Simulation summary

| Compound | System | Functional | Remark | Result |
|---|---|---|---|---|
| α-cristobalite SiO2(101) with 4.9 single silanols per nm² | Al atom (bonded to C, and to O of the surface) of intact adsorbed AlMe, coverage 0.61 per nm² | r²SCAN ΔSCF on r²SCAN+rVV10 geometries | not checked against measurements | core-level Al 2p3/2 binding-energy shift (relative to Al bonded to C in gaseous AlMe) -2.25 eV; initial-state part of the Al 2p3/2 shift (relative to Al bonded to C in gaseous AlMe) -0.77 eV; final-state (screening) part of the Al 2p3/2 shift (relative to Al bonded to C in gaseous AlMe) -1.48 eV |
| clean (110) surface of RuAl | surface Al atom (bonded to 6 Ru and 3 Al, and to O of the adsorbate; 0.1 Å above the adsorbate-free surface's top heavy atom) beside reacted Si(OEt)4 (split into C6H15O3Si (on Al and Ru) and C2H5O (on Al and Ru)), 1.00 nm⁻² coverage | r²SCAN ΔSCF on r²SCAN+rVV10 geometries | its lab check passed, but had no case like this; other products may be lower | aluminum 2p3/2 core-electron binding energy shift (ΔCEBE) from the same level in the substrate 0.55 eV; initial-state contribution to the Al 2p3/2 core-level shift relative to the substrate peak 0.54 eV; final-state term of ΔEB(Al 2p3/2) relative to the substrate peak 0.01 eV |
| Ru(0001) with one fcc-bound H atom per top-layer Ru atom | Al atom (in C4H10AlO; bonded to O and C, and to 2 Ru of the surface) of reacted AlMe2(OiPr) (split into C4H10AlO (on Ru) and CH4 (with H from the slab, with no bond to the surface)), 0.99 nm⁻² coverage | RPBE ΔSCF on r²SCAN+rVV10 geometries | not checked against measurements; other products may be lower | core-level Al 2p3/2 binding-energy shift (relative to Al bonded to O and 2 C in gaseous AlMe2(OiPr), after adding the adsorbate-free surface's work function) -1.94 eV |
| bare (0001) surface of α-Al2O3 | surface Al atom (bonded to 3 O, and to Cl of the adsorbate; 0.5 Å above the adsorbate-free surface's top heavy atom) beside reacted GeCl4 (split into Cl3Ge (on Al and O) and Cl (on Al)), 0.73 nm⁻² coverage | r²SCAN ΔSCF on r²SCAN+rVV10 geometries | its lab check passed, but had no case like this; other products may be lower | aluminum 2p3/2 core-electron binding energy shift (ΔCEBE) from the same level in the substrate -0.85 eV; initial-state contribution to the Al 2p3/2 core-level shift relative to the substrate peak -1.15 eV; final-state term of ΔEB(Al 2p3/2) relative to the substrate peak 0.30 eV |
| β-Si3N4(0001) surface with 6.0 NH2 and 6.0 NH groups per nm² | Al atom (in C4H10Al; bonded to 2 C, and to 3 N of the surface) of the adsorbed product of the step N-H* + AlEt3 → N-AlEt2* + C2H6, 0.67 nm⁻² coverage | HSE06 ΔSCF on r²SCAN+rVV10 geometries | not checked against measurements; the product may have lower forms | aluminum 2p3/2 binding energy minus that of aluminum bonded to 3 carbon atoms in gaseous AlEt3 -2.42 eV |
| clean (10-10) surface of AlN | surface Al atom (bonded to 3 N, and to N of the adsorbate; 0.1 Å above the adsorbate-free surface's top heavy atom) beside the adsorbed product of the step SiMe3(NMe2) → SiMe3* + NMe2*, 1.08 nm⁻² coverage | r²SCAN ΔSCF on r²SCAN+rVV10 geometries | its lab check passed, but had no case like this; the product may have lower forms | aluminum 2p3/2 core-electron binding energy shift (ΔCEBE) from the same level in the substrate 0.36 eV; initial-state contribution to the Al 2p3/2 core-level shift relative to the substrate peak 0.19 eV; final-state term of ΔEB(Al 2p3/2) relative to the substrate peak 0.17 eV |
| clean (110) surface of NiAl | surface Al atom (bonded to 6 Ni and 4 Al, and to Cl of the adsorbate; level with the adsorbate-free surface's top heavy atom; one of 3 alike) beside reacted PCl3 (split into P (on Al and Ni) and 3 × Cl (on Al and Ni)), 1.08 nm⁻² coverage | RPBE ΔSCF on r²SCAN+rVV10 geometries | its lab check passed, but had no case like this; other products may be lower | aluminum 2p3/2 core-electron binding energy shift (ΔCEBE) from the same level in the substrate 0.35 eV |
| adsorbate-free Si(100) with buckled Si-Si dimers in a p(2×2) arrangement | Al atom (in C4H10Al; bonded to 2 C, and to 2 Si of the surface) of reacted AlEt3 (split into C4H10Al (on Si) and C2H5 (on Si)), 0.85 nm⁻² coverage | r²SCAN ΔSCF on r²SCAN+rVV10 geometries | not checked against measurements; other products may be lower | aluminum 2p3/2 binding energy minus that of aluminum bonded to 3 carbon atoms in gaseous AlEt3 -1.75 eV; initial-state part of the Al 2p3/2 shift (relative to Al bonded to 3 C in gaseous AlEt3) 0.77 eV; final-state (screening) part of the Al 2p3/2 shift (relative to Al bonded to 3 C in gaseous AlEt3) -2.52 eV |
| gaseous chlorodimethylaluminium dimer ([AlMe2Cl]2) | Al atom (bonded to 2 C and 2 Cl; one of 2 alike), isolated molecular species | HSE06 ΔSCF on r²SCAN+rVV10 geometries | its lab check passed, but lacked some of these elements | XPS chemical shift of Al 2p3/2 vs. Al bonded to 3 Cl in AlCl3(g) -2.61 eV |
| gaseous hydridodimethylaluminium (AlHMe2) | Al atom (bonded to H and 2 C), isolated molecule | r²SCAN ΔSCF on r²SCAN+rVV10 geometries | its lab check passed, but lacked some of these elements | XPS chemical shift of Al 2p3/2 vs. Al bonded to 3 Cl in AlCl3(g) -2.84 eV; Al 2p3/2 initial-state shift vs. Al bound to 3 Cl in AlCl3(g) -3.06 eV; Al 2p3/2 BE shift due to final-state effects, referenced to Al with 3 bonded Cl neighbors in AlCl3 vapor 0.22 eV |
| gaseous aluminium trifluoride (AlF3) | Al atom (bonded to 3 F), isolated molecular species | r²SCAN ΔSCF on r²SCAN+rVV10 geometries | its lab check passed, but lacked some of these elements | XPS chemical shift of Al 2p3/2 vs. Al bonded to 3 Cl in AlCl3(g) 0.91 eV; Al 2p3/2 initial-state shift vs. Al bound to 3 Cl in AlCl3(g) -0.66 eV; Al 2p3/2 BE shift due to final-state effects, referenced to Al with 3 bonded Cl neighbors in AlCl3 vapor 1.57 eV |